First-principles data

Q: What does LDA give for a platinum atom occupying a lithium lattice site in Li2Ba2ZrS5 (C2/m) (substituted fraction x = 1/6) (remark: doubtful: it includes the strain energy of another functional's geometry)?
A: The energy of substitution is 2.82 eV.

Task: estimate the GGA-PBEsol result for a hafnium atom occupying a lead lattice site (6-fold site) in tetragonal Pb3O4 (substituted fraction x = 1/12) (remark: doubtful: two programs disagree under PBEsol).
Answer: energy of substitution -7.33 eV

Q: What does MACE-MPA-0 (machine-learned potential) give for a scandium atom occupying a titanium lattice site (site 1 of 3) in Ti5Sn2 (C2/m) (substituted fraction x = 1/20)?
A: The energy of substitution is 0.10 eV.

Q: What does PET-OMat-S (machine-learned potential) give for a tellurium atom occupying a chlorine lattice site in trigonal Na3InCl6 (P-31c) (substituted fraction x = 1/24)?
A: The energy of substitution is 3.19 eV.

Q: What does optB88-vdW give for a lead atom occupying an indium lattice site (next to 2 P and 2 Sb) in ordered InP0.75Sb0.25 (Pmm2) (substituted fraction x = 1/16) (remark: doubtful: it includes the strain energy of another functional's geometry)?
A: The energy of substitution is 1.09 eV.

Q: What does rev-vdW-DF2 give for a zinc atom occupying a cadmium lattice site (site 3 of 3) in CdI2 (P-3m1) (substituted fraction x = 1/12)?
A: The energy of substitution is 0.33 eV.

Q: What does r2SCAN+SOC give for a vanadium atom occupying a molybdenum lattice site (site 3 of 3) in HfMoN2 (P312) (substituted fraction x = 1/9) (remark: doubtful: it includes the strain energy of another functional's geometry)?
A: The energy of substitution is -0.87 eV.

Task: estimate the r2SCAN+rVV10+SOC result for a silicon atom occupying a carbon lattice site (next to 2 Nb, 2 Ta and 2 Ti) in ordered TiTa0.5Nb0.5C2 (I4/mmm) (substituted fraction x = 1/16).
Answer: energy of substitution 4.12 eV

Q: What does SevenNet-l3i5 (machine-learned potential) give for Pb substituting for Ga in GaSn2Sb (I-42d) (1 in 8)?
A: The energy of substitution is 0.53 eV.

Q: What does HSE give for a lead atom occupying a gold lattice site in SrAuP (P6_3/mmc) (substituted fraction x = 1/8) (remark: doubtful: it includes the strain energy of another functional's geometry)?
A: The energy of substitution is 2.40 eV.

Task: estimate the LDA result for a zinc atom occupying a gallium lattice site in ordered In0.375Ga0.125Al0.5P (P3m1) (substituted fraction x = 1/4) (remark: doubtful: it includes the strain energy of another functional's geometry).
Answer: energy of substitution 0.81 eV

Task: estimate the OFR2 result for a bismuth atom occupying a tin lattice site in Pt9ZnSn2 (P4/mmm) (substituted fraction x = 1/8) (remark: doubtful: it includes the strain energy of another functional's geometry).
Answer: energy of substitution 1.27 eV

Task: estimate the r²SCAN result for a cadmium atom occupying a copper lattice site (next to 1 Co, 1 Cu and 6 Sn) in CoAu2Cu3Sn6 (P3m1) (substituted fraction x = 1/9).
Answer: energy of substitution 0.41 eV

Q: What does vdW-DF give for a nitrogen atom occupying an oxygen lattice site in CuSO4 (P-42c) (substituted fraction x = 1/16) (remark: doubtful: it includes the strain energy of another functional's geometry)?
A: The energy of substitution is 2.98 eV.

Q: What does r²SCAN give for Sn substituting for Al (site 3 of 5) in Ba2Al7Ge (P-4m2) (1 in 28)?
A: The energy of substitution is -0.16 eV.

Task: estimate the WC result for a silicon atom occupying an aluminum lattice site (next to 4 N) in Al5N4As (Cm) (substituted fraction x = 1/15) (remark: doubtful: it includes the strain energy of another functional's geometry).
Answer: energy of substitution 1.43 eV

Task: estimate the r²SCAN result for a palladium atom occupying a titanium lattice site in TiS2 (I4_1/amd) (substituted fraction x = 1/8) (remark: doubtful: it includes the strain energy of another functional's geometry).
Answer: energy of substitution 4.22 eV

Q: What does PET-OMat-S (machine-learned potential) give for Pt substituting for Ni in Ni2PTe2 (P63/mmc) (1 in 12) (remark: doubtful: it includes the strain energy of another functional's geometry)?
A: The energy of substitution is -0.02 eV.

Q: What does r²SCAN give for a vanadium atom occupying a tungsten lattice site in TaW2 (I4/mmm) (substituted fraction x = 1/18)?
A: The energy of substitution is 0.23 eV.

Q: What does vdW-DF give for a calcium atom occupying a barium lattice site (site 1 of 2) in NaBa3Ru2O9 (P-3m1) (substituted fraction x = 1/6) (remark: doubtful: it includes the strain energy of another functional's geometry)?
A: The energy of substitution is 0.67 eV.

Task: estimate the SevenNet-l3i5 (machine-learned potential) result for a tin atom occupying a gallium lattice site (site 3 of 3) in LaGa3 (C2/m) (substituted fraction x = 1/24).
Answer: energy of substitution 0.48 eV

Q: What does PET-MAD-S 1.6 (machine-learned potential) give for a potassium atom occupying a barium lattice site in BaMg2Ga6 (Immm) (substituted fraction x = 1/4)?
A: The energy of substitution is 1.52 eV.

Task: estimate the optB88-vdW result for a tellurium atom occupying a bromine lattice site in CuAs7PS7Br (P2_1/c) (substituted fraction x = 1/4) (remark: doubtful: it includes the strain energy of another functional's geometry).
Answer: energy of substitution 2.15 eV

Q: What does PET-OMAD-S (machine-learned potential) give for In substituting for Ge (next to 1 Al and 3 Ge) in AlGeP (P3m1) (1 in 8)?
A: The energy of substitution is 1.21 eV.

Task: estimate the r²SCAN result for Ge substituting for P in Ga4Al2PAs5 (R3) (1 in 4).
Answer: energy of substitution 1.62 eV

Task: estimate the PET-MAD-S 1.6 (machine-learned potential) result for a sulfur atom occupying a phosphorus lattice site in Ca5SbP2 (Fmmm) (substituted fraction x = 1/8).
Answer: energy of substitution -1.27 eV

Task: estimate the MS-B86bl result for a zirconium atom occupying a scandium lattice site in ScIn (P4/mmm) (substituted fraction x = 1/16) (remark: doubtful: it includes the strain energy of another functional's geometry).
Answer: energy of substitution 0.26 eV

Q: What does r2SCAN+rVV10 give for a tin atom occupying an indium lattice site in ordered CdIn1.5Al0.5O4 (R-3m) (substituted fraction x = 1/6)?
A: The energy of substitution is 0.58 eV.

Q: What does PET-MAD-S 1.6 (machine-learned potential) give for a lead atom occupying an indium lattice site in Ti6CoIn2 (P-62m) (substituted fraction x = 1/6)?
A: The energy of substitution is 0.19 eV.

Q: What does GGA-PBEsol give for Cu substituting for Pb (site 1 of 2) in Pb2ZrNbO6 (R3m) (1 in 8)?
A: The energy of substitution is 1.08 eV.

Task: estimate the rMS-RPBEl result for a gallium atom occupying a cobalt lattice site (6-fold site) in Zr4Co7Ge6 (Im-3m) (substituted fraction x = 1/14) (remark: doubtful: it includes the strain energy of another functional's geometry).
Answer: energy of substitution 2.23 eV

Q: What does HSE give for Nb substituting for Ni in Ni (Fm-3m) (1 in 27) (remark: doubtful: it includes the strain energy of another functional's geometry)?
A: The energy of substitution is -1.81 eV.